Q: What does ωB97X-D3(BJ) give for the vapor-phase oxidative addition (OA) step Pt(CH₃)₂(CO) + SiH₂Cl₂ → Pt(SiH₂Cl)(CH₃)₂Cl(CO)?
A: The Pt Hirshfeld charge (product) is 0.38 e.